With rev-vdW-DF2 with HSE06 band edges, we obtain for potassium in an interstitial position in InAl3As4 (space group P-43m, #215) (ordered alloy, chemical potentials referenced to the elemental phases) (remark: a lower state may be missing; not checked against measurements) a formation energy with Fermi level in mid gap of 2.21 eV and a most stable charge with Fermi level in mid gap of 1 e.

Calculations on strontium replacing gallium in GaAlSb2 (space group P-4m2, #115) (ordered alloy, chemical potentials referenced to the elemental phases) with rev-vdW-DF2 with HSE06 band edges (remark: not converged with the cell's size; not checked against measurements) yield a formation energy with Fermi level in mid gap of 0.43 eV and a most stable charge with Fermi level in mid gap of -1 e.

With r²SCAN with HSE06 band edges, we obtain for platinum replacing niobium in ferroelectric LiNbO3 (space group R3c, #161) (using elemental reference phases for the atomic chemical potentials) (remark: not checked against measurements) a formation energy with Fermi level in mid gap of 9.05 eV and a most stable charge with Fermi level in mid gap of -1 e.

With r²SCAN with HSE06 band edges, we obtain for Se on O's site in HfZrO4 (space group Cmmm) (on the 4j site with 2 Hf + 1 Zr neighbours at a mean 2.10 Å, with the pure elements as reservoirs) (remark: not checked against measurements) a formation energy with Fermi level in mid gap of 6.02 eV and a most stable charge with Fermi level in mid gap of 0.00 e.

Calculations on Ag on B's site in cubic BAs (space group F-43m) (with the pure elements as reservoirs) with DFT-HSE06 (remark: not checked against measurements) yield a formation energy with Fermi level in mid gap of 4.29 eV, a most stable charge with Fermi level in mid gap of -1 e, a formation energy with Fermi level at valence band top (charge +1) of 4.03 eV, a formation energy with Fermi level at valence band top (charge 0) of 4.38 eV, a formation energy with Fermi level at valence band top (charge -1) of 5.21 eV and a formation energy with Fermi level at valence band top (charge -2) of 6.64 eV.

Calculations on Si on Ga's site in Ga3AlP4 (space group P-43m) (an ordered alloy, with the pure elements as reservoirs) with DFT-HSE06 (remark: not checked against measurements) yield a formation energy with Fermi level in mid gap of 0.83 eV, a most stable charge with Fermi level in mid gap of 1 e, a formation energy with Fermi level at valence band top (charge +1) of -0.32 eV and a formation energy with Fermi level at valence band top (charge 0) of 1.76 eV.

With DFT-HSE06, we obtain for rhenium replacing aluminum in Ga7AlAs8 (space group F-43m, #216) (ordered alloy, chemical potentials referenced to the elemental phases) (remark: a hybrid suits this metal reservoir poorly; not checked against measurements) a formation energy with Fermi level in mid gap of 3.51 eV, a most stable charge with Fermi level in mid gap of 0.00 e, a formation energy with Fermi level at valence band top (charge +1) of 3.21 eV and a formation energy with Fermi level at valence band top (charge 0) of 3.51 eV.

With rev-vdW-DF2 with HSE06 band edges, we obtain for Y on Al's site in GaAl3P4 (space group P-43m) (an ordered alloy, with the pure elements as reservoirs) (remark: not checked against measurements) a formation energy with Fermi level in mid gap of 0.35 eV and a most stable charge with Fermi level in mid gap of 0.00 e.

With DFT-HSE06, we obtain for interstitial Li in Al4Sb3As (space group P-43m) (an ordered alloy, with the pure elements as reservoirs) (remark: a lower state may be missing; not checked against measurements) a formation energy with Fermi level in mid gap of -0.59 eV, a most stable charge with Fermi level in mid gap of 1 e and a formation energy with Fermi level at valence band top (charge +1) of -1.30 eV.

With DFT-HSE06, we obtain for carbon in an interstitial position in zircon-type ZrSiO4 (using elemental reference phases for the atomic chemical potentials) (remark: a lower state may be missing; not checked against measurements) a formation energy with Fermi level in mid gap of 6.73 eV, a most stable charge with Fermi level in mid gap of 2 e, a formation energy with Fermi level at valence band top (charge +4) of -4.74 eV, a formation energy with Fermi level at valence band top (charge +2) of 0.28 eV, a formation energy with Fermi level at valence band top (charge 0) of 6.75 eV and a formation energy with Fermi level at valence band top (charge -1) of 10.80 eV.

Calculations on niobium replacing aluminum in YAl3N4 (space group Cm, #8) (chemically ordered alloy, 2a site, 4 N neighbors, mean bond length 1.95 Å, elemental reservoirs) with rev-vdW-DF2 with HSE06 band edges (remark: not checked against measurements) yield a formation energy with Fermi level in mid gap of 0.83 eV and a most stable charge with Fermi level in mid gap of 2 e.